crystal, symmetry, functional, remark, static dielectric constant
Rb2Sn2O3, "R-3m, no. 166", GGA-PBEsol, doubtful, 10.5
TaNbP2O10, P4mm, GGA-PBEsol, -, 12.3
ScAlSb2, "R3m, no. 160", GGA-PBE, doubtful, 14.2
Sc2Ga3AlN6, P3m1, GGA-PBEsol, -, 49.3